Simulation summary

With r2SCAN+rVV10, we obtain for the reaction C4H9S* + H* → BuSH at a full inhibitor layer of butanethiol (bound by BuSH + OH* → C4H9S* + H2O; 5.2 per nm²) on OH-terminated amorphous InGaZnO4 (6.9 OH nm⁻²) (1.16 nm² supercell) (remark: one patch of a glass that a learned potential made; the slab has a lower form) a H-S distance at the transition state (a bond that the reaction forms) of 1.48 Å, a O-H distance at the transition state (a bond that the reaction breaks) of 1.49 Å, a S-In distance at the transition state (a bond that the reaction breaks) of 2.76 Å, a lower bound on the transition state's imaginary frequency of 474 cm-1 and a zero-point correction to the activation barrier of -0.13 eV.
With r2SCAN+rVV10, we obtain for the reaction C4H9S* → C4H8 + SH* at a full inhibitor layer of butanethiol (bound by BuSH + NH2* → C4H9S* + NH3; 3.4 per nm²) on 2×1 reconstruction of Si(100) with one NH2 and one H coadsorbed on each dimer and NH2 at the same end of every dimer in a row (1.18 nm² supercell) a H-S distance at the transition state (a bond that the reaction forms) of 1.92 Å, a S-C distance at the transition state (a bond that the reaction breaks) of 2.78 Å, a C-H distance at the transition state (a bond that the reaction breaks) of 1.26 Å, a lower bound on the transition state's imaginary frequency of 1227 cm-1 and a zero-point correction to the activation barrier of -0.24 eV.
With r2SCAN+rVV10, we obtain for the reaction EtSH → SEt* + H* (dissociative adsorption) on bare Cu(111) (0.88 nm² cell) a H-S distance at the transition state (a bond that the reaction breaks) of 1.67 Å and a lower bound on the transition state's imaginary frequency of 910 cm-1.
Calculations on the reaction C4H9S* + H2 → BuSH + H* at a full inhibitor layer of butanethiol (bound by BuSH + OH* → C4H9S* + H2O; 3.3 per nm²) on OH-terminated amorphous HfO2 (6.7 OH nm⁻²) (1.19 nm² supercell) with r2SCAN+rVV10 (remark: one patch of a glass that a learned potential made) yield a H-S distance at the transition state (a bond that the reaction forms) of 1.37 Å, a H-Hf distance at the transition state (a bond that the reaction forms) of 1.96 Å, a H-H distance at the transition state (a bond that the reaction breaks) of 1.68 Å, a S-Hf distance at the transition state (a bond that the reaction breaks, shorter of two) of 2.80 Å, a S-Hf distance at the transition state (a bond that the reaction breaks, longer of two) of 3.10 Å and a lower bound on the transition state's imaginary frequency of 492 cm-1.
With r2SCAN+rVV10, we obtain for the reaction H2S → SH* + H* (dissociative adsorption) on Ru(0001)-(2×2)-O surface (0.25 ML, hcp sites) (1.01 nm² surface cell) a H-S distance at the transition state (a bond that the reaction breaks) of 1.63 Å and a lower bound on the transition state's imaginary frequency of 1134 cm-1.
With r2SCAN+rVV10, we obtain for the reaction C2H5S2* + H* → ethanedithiol at a full inhibitor layer of 1,2-ethanedithiol (bound by ethanedithiol + OH* → C2H5S2* + H2O; 2.7 per nm²) on OH-terminated amorphous Al2O3 (7.2 OH nm⁻²) (1.11 nm² supercell) (remark: one patch of a glass that a learned potential made; the reference surface relaxed to a lower form; the slab has a lower form) a H-S distance at the transition state (a bond that the reaction forms) of 1.58 Å, a O-H distance at the transition state (a bond that the reaction breaks) of 1.27 Å, a S-Al distance at the transition state (a bond that the reaction breaks, shorter of two) of 2.61 Å, a S-Al distance at the transition state (a bond that the reaction breaks, longer of two) of 2.83 Å, a lower bound on the transition state's imaginary frequency of 737 cm-1 and a zero-point correction to the activation barrier of -0.15 eV.